| formula | space group | system | theory | result |
|---|---|---|---|---|
| Pd2Se3S | P21 | - | r2SCAN | electronic density of states near the Fermi level (within about 0.4 eV) 0.178 states/eV per atom |
| V3NbO8 | Cmmm | neutral missing O atom (Va_{O}) (site 2 of 3), 24-atom supercell | r2SCAN | electronic density of states near the Fermi level (within about 0.4 eV) 0.295 states/eV per atom; spin polarisation near the Fermi level 98.60 %; M_tot per cell 10 μ_B; largest atomic spin magnetic moment 1.358 μ_B |
| rock salt silicon carbide | - | substitutional Al on the Si site (Al_{Si}), 12.5% Al doping | r2SCAN+D3(BJ) | electronic density of states near the Fermi level (within about 0.4 eV) 0.172 states/eV per atom |
| HfZr4N5 | I4/m | neutral N interstitial, 30-atom cell | PBEsol | electronic density of states near the Fermi level (within about 0.4 eV) 0.274 states/eV per atom |